TbMgAlTe₄ (space group No. 62) | r²SCAN+rVV10 | E_form -1.07 eV per atom
Pt₂AgHg₂ (space group No. 139) | DFT (PBEsol) | E_form 0.05 eV per atom
Li₂Y₂ScAlP₂N₈ (space group No. 81) | PBE0 | E_form -1.23 eV per atom
Ba₇Cu₈ZnSi₁₆O₄₈ (space group No. 1) | hybrid DFT (HSE06) | E_form -2.52 eV per atom
Ca2YAgAsBr5 (space group P3m1) | r²SCAN+rVV10 | E_form -1.84 eV per atom
Ag3V4S8 (space group Cm) | DFT (r2SCAN) | E_form -0.87 eV per atom
LiSc₂C (space group No. 156) | DFT (r2SCAN) | E_form -0.32 eV per atom
CBTS (space group No. 40) | hybrid DFT (HSE06) | E_form -0.96 eV per atom
FeGaB (space group No. 51) | DFT (r2SCAN) | E_form -0.08 eV per atom
Co₄Ge₅ (space group No. 116) | DFT (r2SCAN) | E_form -0.02 eV per atom
Cs₃Sc₂Br₉ (space group No. 194) | hybrid DFT (HSE06) | E_form -2.01 eV per atom
3R-molybdenum diselenide | r²SCAN+rVV10 | E_form -0.75 eV per atom [expt.: MoSe2 (P63/mmc): formation enthalpy -234.4 kJ/mol (298 K, fluorine combustion calorimetry)]
La₃CO₂ (space group No. 164) | DFT (r2SCAN) | E_form -2.13 eV per atom
Ni₁₁Fe₂O₁₄ (space group No. 51) | hybrid DFT (HSE06) | E_form -1.52 eV per atom
CuSc₃GeS₇ (space group No. 148) | DFT (r2SCAN) | E_form -1.44 eV per atom
Ti9Pt7N2 (space group Pm-3m) | DFT (PBEsol) | E_form -1.06 eV per atom
In₄SnS₄ (space group No. 205) | HSEsol | E_form -0.60 eV per atom
alpha-ZnP2 (space group P43212) | DFT (r2SCAN) | E_form -0.33 eV per atom [expt.: formation enthalpy -101.7 kJ/mol (tetragonal, 298 K)]
titanium dioxide-II | DFT (r2SCAN) | E_form -3.32 eV per atom [expt.: TiO2 (phase not stated): formation enthalpy -944 kJ/mol (298 K)]
CsGaS₂-mC16 (space group No. 15) | DFT (r2SCAN) | E_form -1.25 eV per atom
BaPtAu4 (space group P-6m2) | DFT (r2SCAN) | E_form -0.51 eV per atom
LiP₃H₂ (space group No. 7) | DFT (r2SCAN) | E_form -0.22 eV per atom
RbScZr₂O₆ (space group No. 162) | DFT (r2SCAN) | E_form -3.39 eV per atom
CdGe3Se4 (space group R-3m) | r²SCAN+rVV10 | E_form -0.28 eV per atom
K3Zn2As2 (space group R-3m) | rev-vdW-DF2 | E_form -0.41 eV per atom
Pt₂CoGa (space group No. 139) | DFT (r2SCAN) | E_form -0.44 eV per atom
LiMg₁₄InSe₂S₁₄ (space group No. 123) | hybrid DFT (HSE06) | E_form -1.48 eV per atom
Cu₁₉Sn₂₀I (space group No. 166) | r²SCAN+rVV10 | E_form -0.01 eV per atom
SrB₃O₅F (space group No. 4) | DFT (r2SCAN) | E_form -2.97 eV per atom
FeAl₃O₆ (space group No. 146) | hybrid DFT (HSE06) | E_form -2.77 eV per atom
NaFeS2 (space group P-4m2) | r²SCAN+rVV10 | E_form -0.82 eV per atom
Li₂CaLuMgAlN₄ (space group No. 11) | DFT (r2SCAN) | E_form -1.21 eV per atom